- hydrogenated amorphous silicon carbonitride (SiCN:H) with 39% H (modelled as Si36N22C28H54), one NH3 molecule, at one cell's bottleneck, centred 1.88 Å from the nearest atom of the undisturbed glass, closest contact H to H 1.65 Å: PBE0-D3(BJ) on r2SCAN+rVV10 geometries (remark: not checked against measurements; the glass is a bond-switching model; a lower path may be missing) activation energy for permeation, from the gas phase to the top of the easiest path through the glass 0.07 eV, percolation barrier for diffusion through the glass, measured from the deepest site 1.50 eV
- P–Co pair (neutral atoms, isolated), most stable electronic state found, E = 0 for the dissociated atoms: scalar-relativistic LDA (remark: not checked against measurements) interatomic potential energy U(r) at r = 1.8 Å -3.902 eV, interatomic potential energy U(r) at r = 2 Å -3.982 eV
- reaction SiH3OCH(CH2N(CH3)2)(CH3)* → dmap* + SiH3* on Ni/Si-terminated NiSi(010) (axes b < a < c), dmap: 1-dimethylamino-2-propoxide: harmonic transition-state theory on optB88-vdW//rev-vdW-DF2 (remark: the same calculation in rev-vdW-DF2 missed its lab check on barriers; the saddle has no imaginary mode on a rigid slab; the barrier may be too low, as DFT didn't follow the whole path; it probably has a faster way to split) log10 of the forward rate constant in s⁻¹ at 200 °C 12.9, log10 of the forward rate constant in s⁻¹ at 300 °C 12.9, log10 of the forward rate constant in s⁻¹ at 400 °C 12.8, log10 of the reactive uptake coefficient per gas-surface collision at T = 300 °C 0.0
- gas-phase reaction Ta(CH3)3Cl2 → Ta(CH2)(CH3)Cl2 + CH4: PBE0-D3(BJ) size of the transition state's single imaginary frequency 1247 cm-1, dTS(C-H), breaking bond 1.532 Å, dTS(Ta-C), breaking bond 2.393 Å, length of the forming C-H bond in the transition state 1.457 Å
- gas-phase ion-pair formation e⁻ + Al(iPr)Cl2 → Al(iPr)Cl⁺ + Cl⁻ + e⁻: PBE0-D3(BJ)//ωB97X-D3(BJ) (remark: not checked against measurements) thermodynamic threshold energy at 0 K 8.23 eV
- wurtzite AlN with In on 16.7% of the cation sites, stress-free, one quasi-random Al40In8N48 cell: HSE06 (remark: this method missed its lab check) calculated band gap (counting any defect levels) 4.22 eV
- amorphous form of InGaZnO₄, In atom (neighbours O at 2.05, 2.10, 2.13, 2.15 and 2.25 Å; nearest metal Ga at 3.04 Å; 4.07 Å from the defect) at an O vacancy (charge +1; the missing O was bonded to 1 In, 1 Ga and 1 Zn; nearest metals In at 1.9 Å, Zn at 2.1 Å, Ga at 2.3 Å, In at 3.0 Å and In at 3.4 Å): HSE06 on r2SCAN geometries (remark: not checked against measurements; a learned potential made the glass; it may ionize in a larger cell; this method's Ga and In couplings were 30 to 70% too small in two measured radicals; the isotropic part lacks core polarization; this form is never the stable one in HSE06) isotropic part of the ¹¹⁵In hyperfine tensor 76.2 MHz, ¹¹⁵In A-tensor principal value (smallest by absolute value) 75.0 MHz, second-strongest principal hyperfine coupling to the indium-115 nucleus 75.3 MHz, largest-magnitude principal value of the ¹¹⁵In hyperfine tensor 78.4 MHz
- (2,4-dimethylpentadienyl)(ethylcyclopentadienyl)ruthenium adsorbed on amorphous HfO2 with 6.7 OH per nm², coverage 0.84 per nm², intact: HSE06-D3//r2SCAN+rVV10 (remark: not checked against measurements; one small patch, and a learned potential made the glass) E_ads (negative for stable adsorption) -1.64 eV
- Te-site W in free-standing 2H-WTe₂ single layer: r2SCAN+rVV10 (remark: such values missed their lab check) charge-state transition level (1+/0) referenced to the VBM 0.34 eV, charge-state transition level (1+/0) under the CBM 0.84 eV, ε(+1/0) − E_vac -4.54 eV, charge-state transition level (0/1-) referenced to the VBM 0.84 eV, charge-state transition level (0/1-) under the CBM 0.34 eV, ε(0/-1) − E_vac -4.04 eV
- monoclinic zirconium oxide, pair made of O-site N and the H interstitial (N_O–Hᵢ), charge 0, at a 3-fold site of O, C1 symmetry, atom: the defect's N, with 1 H, 3 Zr and 2 O as neighbours: r2SCAN single-atom spring constant k_max along the stiffest direction with all other atoms clamped 41.7 eV/Å², on-site IFC (intermediate axis, other atoms fixed) 24.8 eV/Å², self-force constant along the softest principal axis with the rest of the lattice frozen 13.5 eV/Å²
- C at the Σ5 (001) twist grain boundary in bcc Mo, one solute atom per 0.99 nm²: PBEsol (remark: only its sign in r2SCAN was checked against measurements) ΔW_sep per solute atom (Rice-Wang), solute at the most stable site of either fracture surface, negative for embrittlement 0.07 eV
- F-terminated amorphous Al₂O₃ (7.2 F nm⁻²), intact adsorbed H2S, surface concentration Γ = 0.90 nm⁻²: r2SCAN on r2SCAN+rVV10 geometries (remark: one small patch, and a learned potential made the glass; the surface is metastable, as it has a lower form; a bond of the surface opens) adsorbate-induced vacuum level shift relative to the adsorbate-free surface -0.44 eV